DFT results

Calculations on a sheet of Ge3As2P (space group C2/m) (2 layers) with HSE06+D3(BJ) yield a valence band maximum below the vacuum level of 5.33 eV.